Ba2Sr2Se3Te in I4/mmm, at 4 GPa; hybrid DFT (HSE06); calculated Eg: 2.42 eV
Pt3Cu2 in R-3m, under 10 GPa; HISS; calculated Eg: 0.00 eV